With r2SCAN meta-GGA, we obtain for hydrogen in an interstitial position next to a silicon dopant on a boron site in c-BN (charge 0, C3v symmetry, local vibrational mode: the highest of 2, mainly a stretch of Si-H) an isotope shift of the harmonic wavenumber (D in place of the defect's H) of -762.7 cm-1 and a harmonic H/D wavenumber ratio (D in place of the defect's H) of 1.394.
With HSE06 hybrid DFT, we obtain for F on O's site in α-quartz GeO2 (space group P3121) (with the pure elements as reservoirs) (remark: not checked against measurements) a formation energy with Fermi level in mid gap of -0.52 eV.